Simulation summary

| Crystal | System | Theory | Remark | Thermodynamic threshold energy at 0 K [eV] |
|---|---|---|---|---|
| gas-phase dissociative electron attachment e⁻ + Ta(NtBu)Br3 → TaBr3 + NtBu⁻ | - | ωB97M-V//ωB97X-D3(BJ) | not checked against measurements; a ground state's spin is unsure | 5.98 |
| gas-phase dissociative ionization e⁻ + ZrF4(SMe2) → ZrF4 + Me2S⁺ + 2 e⁻ | - | PBE0-D3(BJ)//ωB97X-D3(BJ) | not checked against measurements | 9.15 |
| electron-attachment-induced cleavage of vapor-phase SiFBr2I into neutral SiFBr2 and the atomic iodine anion | - | r²SCAN-D4//ωB97X-D3(BJ) | not checked against measurements | -0.01 |
| process SiHCl2Br(g) + e⁻ → SiHCl2(g) + Br⁺(g) + 2e⁻ | - | PBE0-D3(BJ)//ωB97X-D3(BJ) | not checked against measurements | 15.64 |
| gas-phase dissociative ionization e⁻ + TaCl(OMe) → Ta(OMe) + Cl⁺ + 2 e⁻ | - | PBE0-D3(BJ)//ωB97X-D3(BJ) | not checked against measurements; a ground state's spin is unsure | 18.39 |
| gas-phase dissociative electron attachment e⁻ + MeSO3H → SO2(OH) + CH3⁻ | parent molecule: methanesulfonic acid | PBE0-D3(BJ)//ωB97X-D3(BJ) | not checked against measurements | 3.28 |
| e + Mo(NH2)4 → NH2 + Mo(NH2)3+ + 2e (dissociative ionization, gas phase) | - | CCSD(T)//ωB97X-D3(BJ) | not checked against measurements | 9.73 |
| gas-phase dissociative ionization e⁻ + Ge(CH2tBu)Cl3 → Ge(CH2tBu)Cl2⁺ + Cl + 2 e⁻ | - | B2GP-PLYP-D3(BJ)//ωB97X-D3(BJ) | not checked against measurements | 11.19 |
| dissociative electron attachment to gas-phase Sb(SiH3)3 forming SiH3⁻ and Sb(SiH3)2 | - | CCSD(T)//ωB97X-D3(BJ) | not checked against measurements | 1.12 |
| gas-phase dissociative ionization e⁻ + SeMeCl → SeCl⁺ + CH3 + 2 e⁻ | - | PBE0-D3(BJ)//ωB97X-D3(BJ) | not checked against measurements | 11.86 |
| gas-phase dissociative ionization e⁻ + MoCp(CO)(NO) → Mo(CO)(NO) + Cp⁺ + 2 e⁻ | - | r²SCAN-D4//ωB97X-D3(BJ) | not checked against measurements; the double hybrid and the other functionals disagree; a ground state's spin is unsure | 12.51 |
| dissociative electron attachment to gas-phase SeI4 yielding SeI3⁻ + I | - | B2GP-PLYP-D3(BJ)//ωB97X-D3(BJ) | not checked against measurements | -3.07 |
| gas-phase ion-pair formation e⁻ + InMe3(PMe3) → InMe2(PMe3)⁺ + CH3⁻ + e⁻ | - | B2GP-PLYP-D3(BJ)//ωB97X-D3(BJ) | not checked against measurements | 7.52 |
| the gas-phase dissociative ionization e⁻ + HfPhCl3 → HfCl3⁺ + Ph + 2 e⁻ | - | PBE0-D3(BJ)//ωB97X-D3(BJ) | not checked against measurements | 11.51 |
| gas-phase dissociative ionization e⁻ + Ni(CO)(PMe3) → Ni(PMe3) + CO⁺ + 2 e⁻ | - | B2GP-PLYP-D3(BJ)//ωB97X-D3(BJ) | not checked against measurements; a ground state's spin is unsure | 16.68 |
| the gas-phase dissociative electron attachment e⁻ + ReOCl2 → ReCl2⁻ + O | - | B2GP-PLYP-D3(BJ)//ωB97X-D3(BJ) | not checked against measurements | 4.52 |
| gas-phase dissociative ionization e⁻ + PdCp → Pd + Cp⁺ + 2 e⁻ | - | PBE0-D3(BJ)//ωB97X-D3(BJ) | not checked against measurements; a structure keeps a stray imaginary mode | 10.11 |
| process CBrI3(g) + e⁻ → CBrI2(g) + I⁺(g) + 2e⁻ | - | PBE0-D3(BJ)//ωB97X-D3(BJ) | - | 11.88 |
| dissociative electron attachment to gas-phase Ti(SH)4 forming SH⁻ and Ti(SH)3 | - | CCSD(T)//ωB97X-D3(BJ) | not checked against measurements; some of this molecule's thresholds have a large triples correction | 0.99 |
| gas-phase dissociative ionization e⁻ + Pd(PMe3) → Pd⁺ + PMe3 + 2 e⁻ | - | r²SCAN-D4//ωB97X-D3(BJ) | not checked against measurements | 10.80 |
| the gas-phase dissociative electron attachment e⁻ + GaF3(CO) → GaF3⁻ + CO | - | CCSD(T)//ωB97X-D3(BJ) | not checked against measurements | -1.27 |
| the gas-phase ion-pair formation e⁻ + AlH(AsH3) → Al(AsH3)⁺ + H⁻ + e⁻ | - | ωB97M-V//ωB97X-D3(BJ) | not checked against measurements; the neutral has a lower form | 7.52 |
| the gas-phase dissociative electron attachment e⁻ + CaI2 → CaI + I⁻ | - | r²SCAN-D4//ωB97X-D3(BJ) | not checked against measurements | 0.72 |
| electron-impact ion-pair formation from gas-phase SiF3(OH) giving SiF2(OH)⁺ and F⁻ | - | ωB97M-V//ωB97X-D3(BJ) | not checked against measurements | 11.82 |
| the gas-phase dissociative electron attachment e⁻ + Zr(tBu)Cl3 → Zr(tBu)Cl2 + Cl⁻ | - | PBE0-D3(BJ)//ωB97X-D3(BJ) | not checked against measurements | 1.49 |
| e + SiCl2(OSiH3) → SiH3O + SiCl2+ + 2e (dissociative ionization, gas phase) | - | CCSD(T)//ωB97X-D3(BJ) | not checked against measurements | 13.47 |
| gas-phase dissociative electron attachment e⁻ + Si(CH2tBu)Cl3 → Si(CH2tBu)Cl2⁻ + Cl | - | ωB97M-V//ωB97X-D3(BJ) | not checked against measurements | 2.51 |
| gas-phase DEA process e⁻ + Si(CF3) → Si + CF3⁻ | - | B2GP-PLYP-D3(BJ)//ωB97X-D3(BJ) | not checked against measurements | 1.10 |
| the gas-phase dissociative ionization e⁻ + VO(OiPr) → V(OiPr) + O⁺ + 2 e⁻ | - | PBE0-D3(BJ)//ωB97X-D3(BJ) | not checked against measurements | 20.01 |
| electron-attachment-induced cleavage of vapor-phase GeH(NH2)2 into neutral Ge(NH2)2 and the atomic hydrogen anion | - | ωB97M-V//ωB97X-D3(BJ) | not checked against measurements | 0.35 |
| gas-phase dissociative ionization e⁻ + SnH(OMe)2 → SnH(OMe)⁺ + OCH3 + 2 e⁻ | - | PBE0-D3(BJ)//ωB97X-D3(BJ) | not checked against measurements | 10.15 |
| the gas-phase dissociative ionization e⁻ + WO → W + O⁺ + 2 e⁻ | - | B2GP-PLYP-D3(BJ)//ωB97X-D3(BJ) | not checked against measurements; includes a large, rough spin-orbit shift; a ground state's spin is unsure | 21.28 |